First-principles data

As1 Hg1 (R-3m) by r²SCAN+rVV10 → As–As nearest-neighbor distance 2.46 Å, Hg–Hg nearest-neighbor distance 3.38 Å
La6FeSn2 (Fm-3m) by r2SCAN → principal component of the electric field gradient at the lanthanum site 16.1 ×10²¹ V/m², La-site field-gradient asymmetry parameter 0.00, magnitude of the La quadrupole coupling constant 80.1 MHz, highest ν<sub>NQR</sub>(La) 17.2 MHz, principal component of the electric field gradient at the iron site 0.00 ×10²¹ V/m², principal component of the electric field gradient at the tin site 0.00 ×10²¹ V/m²